DFT results

One impact of a neutral 25 eV Ar atom on m-HfO2(-111) fluorinated to 18.3 F atoms/nm² (incident at 55° from the normal, on a line that passes 1.85 Å from F 1.2 Å above the top and 0.91 Å from F 0.9 Å above the top, slab at 0 K) was studied in r2SCAN molecular dynamics (remark: the total energy wasn't well conserved; one trajectory, not a mean), where its greatest recoil energy of any of the slab's O atoms equals 1.42 eV, its greatest recoil energy of any of the slab's Hf atoms equals 0.64 eV and its greatest recoil energy of any of the slab's F atoms equals 8.53 eV.